Relaxed structures from a DFT study of a Ge dangling bond (backed by three Ge) near the interface of GeO2 on Ge(001)

They can include metastable forms and reference structures, such as a clean host or a free molecule. Learned potentials proposed many of the starting structures, and made any amorphous part.

A reaction's end (Ge124H9NO63), relaxed in r2SCAN:
197
Lattice="11.3532 0 0 0 11.3532 0 0.4811 -0.3806 28.5721" pbc="T T T"
H 4.331 9.274 0.044
O 4.994 4.83 0.101
O 5.781 0.563 0.611
O 3.157 2.817 0.816
O 8.572 8.217 0.777
H 11.14 5.42 1.022
Ge 7.213 1.365 1.323
Ge 2.02 7.427 1.286
Ge 9.757 9.461 1.302
Ge 1.964 1.643 1.442
Ge 4.274 4.022 1.505
Ge 10.175 4.349 1.526
Ge 3.853 9.158 1.475
Ge 7.448 7.101 1.655
Ge 8.601 11.177 2.644
Ge 2.935 5.623 2.742
Ge 0.185 8.388 2.654
Ge 3.047 11.168 2.698
Ge 0.172 2.739 2.752
Ge 5.91 2.787 2.828
Ge 5.726 8.345 2.845
Ge 8.736 5.585 3.021
Ge 4.484 1.247 4.147
Ge 10.064 1.251 4.083
Ge 1.516 9.871 4.142
Ge 1.544 4.187 4.187
Ge 7.179 9.847 4.16
Ge 7.253 4.162 4.314
Ge 4.389 6.899 4.267
Ge 10.21 7.035 4.261
Ge 3.013 2.712 5.522
Ge 8.7 2.678 5.594
Ge 2.953 8.412 5.571
Ge 8.668 8.446 5.559
Ge 0.105 11.245 5.584
Ge 5.846 11.243 5.646
Ge 5.804 5.538 5.705
Ge 0.194 5.571 5.677
Ge 1.562 1.323 6.958
Ge 7.279 1.292 7.046
Ge 10.095 4.127 7.023
Ge 7.263 7.017 7.003
Ge 4.392 9.813 7.007
Ge 10.057 9.834 7.033
Ge 4.387 4.088 7.053
Ge 1.599 6.992 7.063
Ge 2.965 -0.104 8.386
Ge 0.175 2.721 8.43
Ge 5.835 2.691 8.444
Ge 8.659 5.569 8.4
Ge 5.834 8.412 8.43
Ge 11.486 8.396 8.433
Ge 8.671 -0.113 8.484
Ge 3.001 5.549 8.469
Ge 4.378 1.287 9.836
Ge 7.253 4.149 9.814
Ge 10.06 6.971 9.849
Ge 1.571 9.822 9.815
Ge 10.122 1.307 9.87
Ge 1.568 4.131 9.884
Ge 4.442 6.976 9.858
Ge 7.23 9.824 9.888
Ge 8.692 2.768 11.229
Ge 3.003 8.422 11.231
Ge 5.762 -0.121 11.271
Ge 11.537 -0.142 11.267
Ge 3.003 2.707 11.296
Ge 5.84 5.527 11.255
Ge 11.478 5.556 11.266
Ge 8.656 8.389 11.289
Ge 7.197 1.379 12.567
Ge 1.571 7.004 12.616
Ge 1.617 1.235 12.71
Ge 10.091 4.14 12.721
Ge 4.414 4.154 12.713
Ge 7.23 6.933 12.679
Ge 4.368 9.811 12.736
Ge 10.112 9.812 12.687
Ge 8.571 -0.076 13.907
Ge 11.534 2.65 14.067
Ge 5.859 2.743 14.118
Ge 2.944 5.594 14.058
Ge 8.681 5.596 14.132
Ge 5.765 8.316 14.075
Ge 11.587 8.391 14.116
Ge 3.001 -0.134 14.258
Ge 7.213 9.803 15.297
Ge 10.015 1.238 15.376
Ge 1.586 4.113 15.448
Ge 10.17 6.969 15.534
Ge 4.541 1.275 15.608
Ge 7.26 4.19 15.559
Ge 4.242 7.031 15.576
Ge 1.55 9.784 15.734
Ge 9.116 8.93 16.529
Ge 10.849 10.75 16.713
Ge 8.945 2.912 16.799
Ge 5.611 5.492 16.847
Ge 6.091 -0.122 16.931
Ge 3.305 3.047 16.856
Ge 11.35 5.282 16.86
O 10.119 4.103 17.343
Ge 2.996 8.438 17.281
H 7.41 0.434 17.461
O 4.487 4.248 17.471
H 0.638 5.671 18.173
O 6.27 6.489 18.171
O 8.413 8.774 18.167
O 10.744 0.141 18.344
O 8.424 2.247 18.368
O 2.566 2.464 18.381
H 5.778 2.615 18.437
Ge 4.761 9.769 18.427
N 5.522 1.65 18.602
O 2.161 7.467 18.6
H 4.53 1.575 18.778
O 10.719 7.472 19.34
H 6.029 1.293 19.402
O 3.854 10.962 19.384
O 6.819 4.101 19.636
Ge 9.22 8.356 19.654
O 5.583 8.797 19.675
O 1.096 9.749 19.672
Ge 6.363 7.237 19.752
Ge 0.992 8.011 19.801
Ge 8.266 3.112 19.867
Ge 11.049 10.778 19.899
Ge 2.629 2.991 20.049
O 9.674 4.049 20.219
O 3.873 4.197 20.26
O 1.146 3.8 20.446
O 7.988 7.404 20.429
O 9.706 9.813 20.513
Ge 5.507 4.482 20.762
Ge 3.91 0.208 21.012
O 11.492 0.72 20.95
O 5.605 6.21 20.977
O 2.862 1.597 21.074
O 7.957 1.943 21.133
Ge 11.007 3.917 21.334
O 5.554 0.664 21.449
O 1.278 7.605 21.482
O 10.935 5.433 22.143
O 3.414 10.273 22.058
Ge 6.529 1.938 22.151
O 5.838 3.55 22.207
Ge 11.248 1.085 22.64
O 10.711 2.742 22.581
O 5.666 8.476 22.625
Ge 0.463 6.763 22.797
O 10.054 -0.007 23.236
Ge 4.409 9.534 23.285
O 3.398 2.844 23.612
O 10.478 7.589 23.624
O 1.294 0.974 23.685
O 7.726 6.476 23.698
O 6.98 1.569 23.777
Ge 6.132 7.222 23.79
O 1.739 6.271 23.893
H 3.922 3.545 24.019
O 4.702 6.166 23.978
O 3.241 8.641 24.224
O 5.024 10.864 24.24
Ge 2.094 2.238 24.597
Ge 9.261 6.758 24.61
Ge 3.213 6.935 24.592
O 7.932 10.388 24.636
Ge 6.575 0.138 24.692
Ge 9.542 -0.264 24.897
O 0.982 3.552 24.877
O 10.038 5.264 25.102
O 6.051 8.264 25.208
O 10.492 9.79 25.549
H 9.543 0.994 25.739
O 2.799 1.531 26.03
Ge 11.227 4.316 25.975
O 8.76 7.652 26.044
O 6.455 0.706 26.342
O 3.106 6.644 26.314
O 1.713 10.193 26.47
Ge 7.118 8.028 26.558
O 10.366 3.006 26.776
O 0.481 7.726 26.865
Ge 11.542 9.442 26.875
Ge 2.661 0.157 27.083
O 0.837 5.101 27.218
O 6.409 6.613 27.287
Ge 1.733 6.614 27.434
O 6.929 9.47 27.532
O 4.206 10.781 27.467
O 8.108 4.339 27.647
Ge 5.945 10.945 27.579
Ge 9.351 3.218 28.205
Ge 6.946 5.403 28.44
O 10.819 9.898 28.407
O 1.772 0.645 28.507
O 8.604 1.642 28.517

A reaction's end (Ge124H9NO63), relaxed in r2SCAN:
197
Lattice="11.3532 0 0 0 11.3532 0 0.4811 -0.3806 28.5721" pbc="T T T"
O 4.993 4.846 0.106
H 4.335 9.288 0.051
O 5.776 0.595 0.57
O 3.154 2.833 0.818
O 8.57 8.233 0.786
H 11.137 5.431 1.012
Ge 7.204 1.373 1.308
Ge 2.022 7.436 1.293
Ge 9.753 9.476 1.313
Ge 1.964 1.655 1.44
Ge 4.274 4.034 1.508
Ge 10.175 4.363 1.529
Ge 3.855 9.171 1.479
Ge 7.445 7.115 1.657
Ge 8.593 11.192 2.646
Ge 2.938 5.635 2.748
Ge 0.187 8.401 2.657
Ge 3.048 11.181 2.7
Ge 0.174 2.754 2.753
Ge 5.911 2.795 2.825
Ge 5.727 8.358 2.852
Ge 8.737 5.6 3.024
Ge 10.064 1.264 4.083
Ge 1.519 9.882 4.145
Ge 4.487 1.258 4.152
Ge 1.547 4.198 4.192
Ge 7.181 9.86 4.168
Ge 7.256 4.171 4.313
Ge 4.392 6.909 4.273
Ge 10.213 7.049 4.265
Ge 3.019 2.725 5.528
Ge 8.705 2.691 5.596
Ge 2.957 8.423 5.576
Ge 8.673 8.46 5.566
Ge 0.108 11.257 5.585
Ge 5.81 5.547 5.708
Ge 0.199 5.585 5.681
Ge 5.849 11.257 5.655
Ge 1.568 1.333 6.962
Ge 10.101 4.14 7.025
Ge 7.27 7.027 7.006
Ge 4.397 9.821 7.011
Ge 10.065 9.847 7.04
Ge 7.285 1.309 7.053
Ge 4.394 4.1 7.061
Ge 1.605 7.003 7.071
Ge 2.974 -0.094 8.39
Ge 0.181 2.733 8.431
Ge 8.668 5.582 8.404
Ge 0.142 8.41 8.442
Ge 5.84 8.419 8.434
Ge 8.677 -0.1 8.489
Ge 5.847 2.71 8.457
Ge 3.01 5.561 8.479
Ge 4.395 1.292 9.839
Ge 7.266 4.173 9.83
Ge 1.585 9.834 9.825
Ge 10.128 1.323 9.873
Ge 1.578 4.135 9.888
Ge 4.454 6.985 9.872
Ge 10.069 6.981 9.855
Ge 7.235 9.831 9.889
Ge 8.702 2.784 11.239
Ge 3.023 8.437 11.246
Ge 0.194 -0.124 11.265
Ge 5.774 -0.117 11.281
Ge 3.021 2.709 11.294
Ge 5.855 5.547 11.284
Ge 11.489 5.564 11.268
Ge 8.658 8.399 11.292
Ge 7.203 1.391 12.574
Ge 1.588 7.009 12.611
Ge 1.637 1.238 12.711
Ge 4.433 4.143 12.718
Ge 10.101 4.157 12.731
Ge 7.234 6.972 12.718
Ge 10.115 9.829 12.672
Ge 4.383 9.828 12.766
Ge 8.612 -0.032 13.909
Ge 2.968 5.591 14.042
Ge 5.854 2.715 14.145
Ge 11.576 2.674 14.055
Ge 8.684 5.607 14.148
Ge 5.782 8.367 14.146
Ge 11.586 8.406 14.08
Ge 3.005 -0.13 14.287
Ge 7.304 9.857 15.346
Ge 10.079 1.255 15.371
Ge 1.647 4.101 15.446
Ge 10.205 6.986 15.511
Ge 7.26 4.175 15.557
Ge 4.26 6.991 15.589
Ge 4.544 1.251 15.673
Ge 1.545 9.747 15.724
Ge 9.175 8.929 16.563
Ge 9.007 2.953 16.747
Ge 10.888 10.758 16.721
Ge 11.411 5.309 16.817
Ge 3.337 3.024 16.896
Ge 5.625 5.45 16.87
Ge 5.931 11.019 16.979
O 10.107 4.209 17.267
Ge 2.868 8.274 17.276
O 4.475 4.252 17.52
H 0.666 5.653 18.15
O 6.33 6.464 18.155
O 8.436 8.728 18.175
H 7.548 0.957 18.287
O 8.657 2.271 18.347
O 2.497 2.449 18.349
O 10.807 0.124 18.358
N 6.683 0.45 18.446
Ge 4.546 9.611 18.388
O 2.086 7.29 18.611
H 6.844 -0.223 19.189
O 3.802 10.969 19.255
O 10.664 7.338 19.405
O 6.731 3.941 19.509
O 5.482 8.742 19.643
O 1.093 9.61 19.585
Ge 6.317 7.205 19.743
Ge 9.204 8.293 19.677
Ge 8.24 3.088 19.829
Ge 0.947 7.883 19.816
Ge 11.105 10.697 19.883
Ge 2.574 2.942 20.021
O 9.569 4.113 20.277
O 3.802 4.157 20.259
O 1.065 3.727 20.394
O 7.918 7.426 20.459
O 9.755 9.748 20.496
Ge 5.469 4.388 20.67
Ge 3.905 0.189 20.889
O 5.585 6.114 20.915
O 11.583 0.585 20.973
O 2.838 1.556 21.042
O 7.989 1.883 21.071
O 5.529 0.643 21.34
Ge 10.952 3.877 21.319
O 1.257 7.542 21.504
H 7.235 10.131 21.783
O 3.441 10.217 21.921
H 7.927 10.38 21.885
Ge 6.535 1.869 22.052
O 5.85 3.484 22.121
O 10.953 5.345 22.215
O 10.661 2.651 22.517
Ge 11.247 1.016 22.628
O 5.633 8.388 22.584
Ge 0.441 6.714 22.828
O 10.047 -0.071 23.228
Ge 4.391 9.5 23.191
O 3.366 2.832 23.59
O 10.441 7.556 23.611
O 1.274 0.942 23.699
O 6.991 1.498 23.681
O 7.697 6.436 23.716
Ge 6.104 7.183 23.795
H 3.88 3.547 23.985
O 4.67 6.142 24.008
O 1.704 6.265 23.955
O 3.213 8.637 24.148
O 5.025 10.822 24.145
Ge 6.564 0.103 24.632
Ge 2.071 2.223 24.584
Ge 9.233 6.738 24.618
Ge 3.193 6.951 24.599
O 7.928 10.359 24.68
O 0.938 3.524 24.849
Ge 9.539 -0.285 24.897
O 10.023 5.262 25.136
O 6.03 8.261 25.187
O 10.493 9.776 25.559
H 9.557 0.99 25.713
O 2.775 1.527 26.024
Ge 11.232 4.312 25.976
O 8.738 7.655 26.039
O 6.4 0.706 26.271
O 3.104 6.73 26.333
Ge 7.096 8.041 26.541
O 1.709 10.173 26.493
O 10.376 3.012 26.795
O 11.798 7.719 26.926
Ge 11.529 9.44 26.896
Ge 2.646 0.156 27.081
O 0.881 5.09 27.193
O 6.395 6.628 27.287
Ge 1.731 6.624 27.445
O 6.907 9.483 27.513
O 4.193 10.788 27.466
Ge 5.933 10.966 27.542
O 8.105 4.354 27.651
Ge 9.348 3.233 28.21
Ge 6.943 5.422 28.438
O 10.803 9.923 28.419
O 1.767 0.656 28.509
O 8.603 1.655 28.513

A reaction's end (Ge124H9NO63), relaxed in HSE06:
197
Lattice="11.3532 0 0 0 11.3532 0 0.4811 -0.3806 28.5721" pbc="T T T"
O 4.991 4.854 0.139
H 4.306 9.299 0.061
O 5.798 0.547 0.605
O 8.574 8.234 0.811
O 3.154 2.827 0.853
H 11.152 5.427 1.036
Ge 7.206 1.356 1.337
Ge 2.017 7.423 1.302
Ge 9.761 9.469 1.326
Ge 1.962 1.651 1.458
Ge 4.271 4.03 1.526
Ge 10.18 4.359 1.537
Ge 3.844 9.164 1.497
Ge 7.448 7.111 1.663
Ge 0.183 8.387 2.669
Ge 3.037 11.173 2.717
Ge 8.599 11.181 2.664
Ge 0.168 2.744 2.763
Ge 5.904 2.782 2.837
Ge 2.931 5.629 2.76
Ge 5.724 8.348 2.856
Ge 8.732 5.589 3.03
Ge 10.062 1.256 4.095
Ge 4.478 1.248 4.16
Ge 1.539 4.19 4.198
Ge 7.175 9.849 4.172
Ge 1.51 9.871 4.155
Ge 7.25 4.162 4.319
Ge 4.386 6.904 4.279
Ge 10.206 7.037 4.272
Ge 3.01 2.716 5.529
Ge 8.699 2.681 5.601
Ge 2.95 8.416 5.579
Ge 8.664 8.448 5.566
Ge 0.1 11.246 5.593
Ge 5.802 5.538 5.71
Ge 0.19 5.574 5.687
Ge 5.842 11.245 5.656
Ge 1.559 1.326 6.963
Ge 10.091 4.129 7.03
Ge 7.261 7.018 7.006
Ge 4.389 9.815 7.014
Ge 10.052 9.836 7.039
Ge 7.276 1.296 7.051
Ge 4.383 4.091 7.058
Ge 1.597 6.996 7.069
Ge 2.961 -0.1 8.389
Ge 0.172 2.723 8.432
Ge 5.832 2.694 8.447
Ge 8.657 5.573 8.404
Ge 5.833 8.414 8.431
Ge 11.482 8.399 8.436
Ge 8.667 -0.11 8.488
Ge 2.998 5.552 8.471
Ge 4.376 1.29 9.838
Ge 7.25 4.153 9.815
Ge 1.567 9.826 9.816
Ge 10.119 1.31 9.87
Ge 1.566 4.133 9.884
Ge 4.439 6.979 9.856
Ge 10.058 6.975 9.852
Ge 7.227 9.825 9.889
Ge 8.69 2.772 11.225
Ge 3.002 8.426 11.226
Ge 5.759 -0.121 11.27
Ge 11.532 -0.139 11.266
Ge 3 2.709 11.295
Ge 5.835 5.53 11.252
Ge 11.477 5.559 11.264
Ge 8.654 8.393 11.291
Ge 7.197 1.38 12.559
Ge 1.571 7.007 12.609
Ge 1.615 1.237 12.706
Ge 10.09 4.143 12.716
Ge 4.411 4.157 12.709
Ge 7.225 6.937 12.674
Ge 4.365 9.812 12.733
Ge 10.109 9.817 12.688
Ge 8.567 -0.071 13.907
Ge 5.857 2.742 14.104
Ge 11.534 2.654 14.061
Ge 2.942 5.6 14.054
Ge 8.676 5.598 14.119
Ge 5.763 8.319 14.071
Ge 11.588 8.394 14.104
Ge 2.995 -0.135 14.25
Ge 7.199 9.817 15.295
Ge 10.011 1.248 15.37
Ge 1.58 4.12 15.442
Ge 7.257 4.187 15.54
Ge 10.164 6.977 15.512
Ge 4.532 1.281 15.59
Ge 4.242 7.035 15.572
Ge 1.545 9.784 15.721
Ge 9.114 8.94 16.506
Ge 10.848 10.756 16.698
Ge 8.942 2.921 16.792
Ge 3.301 3.05 16.841
Ge 11.338 5.293 16.843
Ge 5.613 5.485 16.828
Ge 6.075 -0.102 16.935
O 10.104 4.123 17.318
Ge 2.989 8.44 17.269
H 7.409 0.449 17.438
O 4.493 4.239 17.44
H 0.632 5.693 18.149
O 8.434 8.765 18.144
O 6.311 6.445 18.152
O 10.768 0.124 18.334
O 8.43 2.256 18.358
O 2.582 2.459 18.367
H 5.779 2.566 18.411
Ge 4.752 9.77 18.417
N 5.509 1.607 18.586
O 2.151 7.471 18.579
H 4.514 1.548 18.743
O 10.719 7.47 19.337
H 5.994 1.263 19.403
O 3.862 10.939 19.406
O 6.801 4.061 19.631
Ge 9.222 8.352 19.634
O 5.59 8.768 19.617
Ge 6.373 7.219 19.715
O 1.091 9.73 19.671
Ge 0.991 7.998 19.789
Ge 8.261 3.102 19.862
Ge 11.057 10.767 19.89
Ge 2.627 2.981 20.033
O 9.661 4.038 20.229
O 3.871 4.179 20.25
O 1.131 3.763 20.418
O 7.987 7.403 20.398
O 9.706 9.809 20.481
Ge 5.5 4.474 20.747
O 5.606 6.199 20.933
Ge 3.917 0.206 21.021
O 11.513 0.684 20.956
O 2.877 1.597 21.059
O 7.952 1.944 21.131
Ge 11.007 3.9 21.32
O 5.552 0.689 21.442
O 1.263 7.585 21.465
O 10.969 5.402 22.146
O 3.437 10.283 22.081
Ge 6.531 1.95 22.15
O 5.84 3.555 22.192
Ge 11.28 1.072 22.637
O 10.722 2.716 22.554
O 5.658 8.457 22.63
Ge 0.464 6.751 22.788
O 10.118 -0.033 23.257
Ge 4.425 9.529 23.299
O 3.401 2.892 23.648
O 10.471 7.554 23.614
O 1.327 1.005 23.674
O 7.719 6.462 23.694
O 6.969 1.585 23.776
Ge 6.128 7.205 23.785
O 1.747 6.292 23.879
O 4.697 6.164 23.986
H 3.924 3.585 24.061
O 3.266 8.637 24.243
O 5.062 10.851 24.237
Ge 2.101 2.258 24.61
Ge 9.251 6.738 24.601
Ge 3.213 6.934 24.597
O 7.952 10.424 24.629
Ge 6.593 0.157 24.695
Ge 9.567 -0.263 24.903
O 0.966 3.542 24.906
O 10.029 5.258 25.117
O 6.06 8.244 25.196
O 10.471 9.79 25.606
H 9.578 1.01 25.724
O 2.798 1.544 26.038
Ge 11.213 4.314 25.991
O 8.743 7.636 26.025
O 6.461 0.7 26.347
O 3.089 6.63 26.311
Ge 7.113 8.019 26.549
O 1.694 10.238 26.474
O 10.353 3.017 26.799
O 0.513 7.755 26.912
Ge 11.551 9.46 26.906
Ge 2.666 0.176 27.091
O 0.815 5.119 27.221
O 6.418 6.611 27.292
Ge 1.736 6.61 27.447
O 6.906 9.461 27.509
O 4.209 10.798 27.461
Ge 5.945 10.943 27.578
O 8.092 4.325 27.688
Ge 9.346 3.218 28.228
O 10.848 9.902 28.446
O 1.792 0.66 28.518
Ge 6.941 5.41 28.451
O 8.619 1.646 28.562

A reaction's end (Ge124H9NO63), relaxed in HSE06:
197
Lattice="11.3532 0 0 0 11.3532 0 0.4811 -0.3806 28.5721" pbc="T T T"
O 4.991 4.867 0.145
H 4.312 9.31 0.069
O 5.794 0.575 0.569
O 8.572 8.247 0.82
O 3.151 2.839 0.856
H 11.15 5.438 1.031
Ge 7.197 1.363 1.325
Ge 2.018 7.431 1.307
Ge 9.758 9.483 1.338
Ge 1.961 1.661 1.458
Ge 4.27 4.04 1.53
Ge 10.179 4.372 1.541
Ge 3.845 9.174 1.501
Ge 7.447 7.123 1.666
Ge 0.184 8.397 2.673
Ge 3.038 11.184 2.72
Ge 8.591 11.194 2.667
Ge 0.169 2.756 2.766
Ge 5.904 2.788 2.836
Ge 2.933 5.638 2.766
Ge 5.724 8.359 2.864
Ge 8.733 5.602 3.034
Ge 10.061 1.267 4.096
Ge 4.48 1.258 4.165
Ge 1.541 4.199 4.204
Ge 1.512 9.88 4.159
Ge 7.175 9.861 4.181
Ge 7.252 4.169 4.319
Ge 4.388 6.912 4.285
Ge 10.209 7.049 4.278
Ge 3.013 2.727 5.536
Ge 8.702 2.692 5.604
Ge 2.952 8.425 5.584
Ge 8.668 8.46 5.573
Ge 0.101 11.257 5.595
Ge 5.805 5.545 5.714
Ge 0.193 5.585 5.691
Ge 5.844 11.257 5.666
Ge 1.563 1.333 6.966
Ge 10.096 4.14 7.032
Ge 7.265 7.026 7.009
Ge 4.391 9.821 7.019
Ge 10.058 9.847 7.047
Ge 7.281 1.31 7.059
Ge 4.389 4.1 7.067
Ge 1.601 7.005 7.077
Ge 2.968 -0.092 8.393
Ge 0.176 2.733 8.434
Ge 8.663 5.584 8.408
Ge 5.836 8.418 8.435
Ge 11.489 8.411 8.445
Ge 8.671 -0.099 8.494
Ge 5.841 2.711 8.46
Ge 3.004 5.562 8.482
Ge 4.389 1.294 9.841
Ge 7.26 4.175 9.831
Ge 1.579 9.835 9.825
Ge 10.123 1.324 9.874
Ge 1.573 4.135 9.889
Ge 4.449 6.986 9.871
Ge 10.063 6.983 9.857
Ge 7.229 9.831 9.889
Ge 8.697 2.786 11.236
Ge 3.019 8.439 11.24
Ge 5.768 -0.118 11.279
Ge 11.541 -0.123 11.264
Ge 3.014 2.709 11.294
Ge 5.848 5.547 11.281
Ge 11.485 5.565 11.266
Ge 8.653 8.401 11.292
Ge 7.199 1.392 12.566
Ge 1.585 7.01 12.604
Ge 1.631 1.237 12.709
Ge 4.426 4.144 12.715
Ge 10.097 4.157 12.726
Ge 7.228 6.972 12.711
Ge 10.11 9.831 12.672
Ge 4.376 9.828 12.76
Ge 8.606 -0.028 13.905
Ge 2.962 5.596 14.038
Ge 5.849 2.712 14.132
Ge 11.57 2.675 14.05
Ge 8.678 5.608 14.136
Ge 5.775 8.366 14.136
Ge 11.585 8.408 14.07
Ge 2.997 -0.132 14.279
Ge 7.292 9.859 15.332
Ge 10.069 1.263 15.368
Ge 1.638 4.104 15.439
Ge 7.252 4.175 15.538
Ge 10.2 6.99 15.492
Ge 4.254 7 15.582
Ge 4.534 1.254 15.656
Ge 1.537 9.748 15.713
Ge 9.174 8.936 16.539
Ge 8.992 2.961 16.742
Ge 10.884 10.764 16.711
Ge 11.397 5.312 16.804
Ge 5.62 5.449 16.849
Ge 3.33 3.024 16.88
Ge 5.918 11.024 16.961
O 10.088 4.221 17.239
Ge 2.864 8.284 17.264
O 4.479 4.242 17.479
H 0.657 5.658 18.134
O 6.341 6.434 18.138
O 8.453 8.716 18.15
H 7.521 0.993 18.263
O 8.628 2.289 18.339
O 2.513 2.446 18.338
O 10.825 0.11 18.354
N 6.691 0.434 18.418
Ge 4.542 9.619 18.382
O 2.074 7.29 18.578
H 6.895 -0.249 19.137
O 3.811 10.954 19.28
O 10.664 7.332 19.39
O 6.739 3.949 19.528
O 5.492 8.722 19.594
O 1.087 9.587 19.57
Ge 6.322 7.194 19.711
Ge 9.207 8.284 19.651
Ge 8.243 3.096 19.831
Ge 0.944 7.866 19.794
Ge 11.116 10.682 19.874
Ge 2.586 2.937 20.005
O 3.816 4.145 20.233
O 9.589 4.094 20.271
O 1.074 3.705 20.379
O 7.92 7.419 20.421
O 9.758 9.738 20.462
Ge 5.468 4.397 20.667
Ge 3.923 0.192 20.901
O 5.578 6.121 20.884
O 11.618 0.533 20.986
O 2.866 1.564 21.03
O 7.983 1.91 21.081
Ge 10.968 3.858 21.308
O 5.537 0.665 21.351
O 1.237 7.52 21.478
H 7.253 10.108 21.772
O 3.468 10.235 21.949
H 7.946 10.362 21.869
Ge 6.534 1.892 22.06
O 5.844 3.499 22.115
O 10.991 5.308 22.223
O 10.682 2.618 22.484
Ge 11.288 0.999 22.627
O 5.631 8.385 22.596
Ge 0.441 6.702 22.815
Ge 4.409 9.505 23.212
O 10.113 -0.092 23.253
O 3.374 2.882 23.632
O 10.434 7.521 23.599
O 1.314 0.973 23.691
O 6.974 1.53 23.692
O 7.689 6.424 23.711
Ge 6.101 7.173 23.79
O 1.713 6.29 23.936
H 3.888 3.588 24.033
O 4.665 6.145 24.01
O 3.239 8.639 24.17
O 5.06 10.816 24.158
Ge 6.577 0.133 24.643
Ge 2.083 2.246 24.602
Ge 9.223 6.719 24.607
Ge 3.194 6.953 24.602
O 7.945 10.405 24.672
Ge 9.562 -0.278 24.906
O 0.928 3.517 24.881
O 10.013 5.256 25.148
O 6.038 8.239 25.18
O 10.464 9.78 25.623
H 9.592 1.011 25.701
O 2.777 1.545 26.039
Ge 11.217 4.311 25.991
O 8.722 7.638 26.018
O 6.407 0.706 26.286
O 3.087 6.712 26.328
Ge 7.092 8.031 26.536
O 1.687 10.224 26.492
O 10.363 3.022 26.817
Ge 11.538 9.461 26.928
O 0.479 7.751 26.968
Ge 2.652 0.176 27.091
O 0.854 5.111 27.198
O 6.406 6.626 27.297
Ge 1.733 6.621 27.456
O 6.886 9.475 27.492
O 4.195 10.802 27.462
Ge 5.932 10.962 27.544
O 8.091 4.339 27.693
Ge 9.344 3.231 28.233
O 1.786 0.667 28.523
Ge 6.938 5.426 28.451
O 10.836 9.926 28.461
O 8.619 1.658 28.56
